1. amorphous 1:3:6 indium-gallium-zinc oxide, Zn atom (bonded to 4 O at 1.97 to 2.09 Å), quenched sample no. 8, free of defects: r²SCAN (remark: such values missed their lab check; a learned potential made the glass) zinc-67 quadrupolar coupling C_Q 17.8 MHz, quadrupolar asymmetry parameter η<sub>Q</sub> 0.07
2. amorphous ternary oxide containing gallium and zinc in a mole ratio of 1 to 5, Zn atom (with a share of the trapped electrons; neighbours O at 1.99, 2.00 and 2.17 Å; nearest metal Ga at 2.44 Å; 1.78 Å from the defect) at an O vacancy holding one H (charge -1; as H on metal; the missing O was bonded to 1 Ga and 3 Zn; nearest metals Ga at 1.6 Å, Zn at 1.8 Å, Zn at 2.1 Å, Zn at 2.7 Å and Ga at 3.2 Å): r²SCAN (remark: such values missed their lab check; a learned potential made the glass; metals trap two of the electrons, and in HSE06 such forms are almost never as stable as charge +1; the sign means little, as η is near 1) zinc-67 quadrupolar coupling C_Q 25.1 MHz, quadrupolar asymmetry parameter η<sub>Q</sub> 0.90
3. amorphous ternary oxide containing indium and zinc in a mole ratio of 1 to 3, Zn atom (neighbours O at 1.92, 1.93, 1.98 and 2.08 Å; nearest metal In at 2.90 Å; 2.21 Å from the defect) at an O vacancy (charge +2; the missing O was bonded to 1 In and 2 Zn; nearest metals Zn at 2.2 Å, In at 2.2 Å, Zn at 2.2 Å, Zn at 2.5 Å and Zn at 2.8 Å): LAK on r2SCAN geometries (remark: such values missed their lab check; a learned potential made the glass) zinc-67 quadrupolar coupling C_Q 25.2 MHz, quadrupolar asymmetry parameter η<sub>Q</sub> 0.34
4. amorphous 2:1:3 indium-gallium-zinc oxide, Zn atom (bonded to 4 O at 1.89 to 2.02 Å), quenched sample no. 7, free of defects: HSE06 on r2SCAN geometries (remark: such values missed their lab check; a learned potential made the glass) zinc-67 quadrupolar coupling C_Q 14.0 MHz
5. amorphous Ga-Zn oxide (Ga:Zn = 2:1), Zn atom (bonded to 4 O; 3.41 Å from the defect) at an O vacancy holding one H (charge +1; as H on metal; the missing O was bonded to 3 Ga; nearest metals Ga at 1.6 Å, Ga at 2.7 Å, Ga at 3.2 Å, Ga at 3.4 Å and Zn at 3.4 Å): HSE06 on r2SCAN geometries (remark: such values missed their lab check; a learned potential made the glass) zinc-67 quadrupolar coupling C_Q 21.6 MHz
6. amorphous ternary oxide containing indium and zinc in a mole ratio of 1 to 5, Zn atom (bonded to 4 O at 1.92 to 2.06 Å), quenched sample no. 5, free of defects: HSE06 on r2SCAN geometries (remark: such values missed their lab check; a learned potential made the glass) zinc-67 quadrupolar coupling C_Q -18.4 MHz
7. amorphous In-Zn oxide (In:Zn = 1:2), Zn atom (bonded to 4 O; 3.52 Å from the defect) at an O vacancy holding one H (charge -1; as H on metal; the missing O was bonded to 2 In and 2 Zn; nearest metals In at 1.9 Å, Zn at 2.1 Å, Zn at 2.1 Å, In at 2.2 Å and Zn at 3.5 Å): HSE06 on r2SCAN geometries (remark: such values missed their lab check; a learned potential made the glass; it may ionize in a larger cell; metals trap two of the electrons, and in HSE06 such forms are almost never as stable as charge +1; the sign means little, as η is near 1) zinc-67 quadrupolar coupling C_Q -19.8 MHz
8. amorphous 4:1:1 indium-gallium-zinc oxide, Zn atom (bonded to 4 O at 1.85 to 2.03 Å), quenched sample no. 7, free of defects: HSE06 on r2SCAN geometries (remark: such values missed their lab check; a learned potential made the glass) zinc-67 quadrupolar coupling C_Q -28.3 MHz